Computed values

GGA-PBEsol gives Hf₂MoSiC₄ [P3m1] (P3m1 order with 10% unlike pairs) an atomic volume of 13.5 Å³/atom.
PBEsol+DMFT predicts that Ru3As [Pm-3n] (on the lattice of Fe3As) has a largest lasting magnetic moment of any d shell in the paramagnetic regime of 0.147 μB, a largest unscreened (instantaneous) d-shell local moment of 1.518 μB and a mass enhancement m*/m of 1.200.
SevenNet-l3i5 (machine-learned potential) predicts that TlHgNO₃Cl₂ [P6₃/mmc] has a formation enthalpy of -0.60 eV/atom.
HSE predicts that HgZn5Se2Te4 [P3m1] has a calculated direct gap Eg,dir of 0.763 eV and a harmonic mean of the directional hole effective masses of 0.290 m₀.
MACE-MPA-0+D3(BJ) (machine-learned potential) predicts that C₆H₁₆Cu₂N₂O₁₂ [P1̄] (at 1 GPa) has a lowest zone-center optical phonon frequency (negative if imaginary) of 53.79 1/cm.
MACE-MPA-0+D3(BJ) (machine-learned potential) gives LaYScAlO6 [R3] (+1.6% biaxial strain in the (0001) plane) an E_strained − E_unstrained of 7.411 meV per atom and a mean in-plane stress σ∥ (positive = tensile) of 6.203 GPa.
GGA-PBEsol gives PdNiIn₂Bi [P3m1] (+2.25% biaxial strain in the (10-10) plane, other dimensions held) (remark: doubtful) an E_strained − E_unstrained of 10.77 meV per atom.
rev-vdW-DF2 predicts that Mo₄SeTe₇ [P3m1] (-2.4% biaxial strain in the (0001) plane) (remark: doubtful: two programs disagree under rev-vdW-DF2) has a harmonic mean of the directional hole effective masses of 1.042 m₀.
rev-vdW-DF2 predicts that Sr₂SOCl₂ [C2] (remark: doubtful) has a harmonic mean of the directional hole effective masses of 1.905 m₀.
PBEsol+DMFT gives Mn4Cu3Al [Immm] a largest lasting magnetic moment of any d shell in the paramagnetic regime of 0.865 μB, a largest unscreened (instantaneous) d-shell local moment of 2.186 μB and a mass enhancement m*/m of 1.916.
PET-OMat-S (machine-learned potential) gives Y2FeMoCSi2 [Cm] (remark: without LO-TO splitting) a highest phonon wavenumber at q = 0 (without LO–TO splitting) of 747 1/cm.
r2SCAN+D3(BJ) predicts that Al2SnI6 [R3] (remark: doubtful) has an electron effective mass of 1.47 m₀.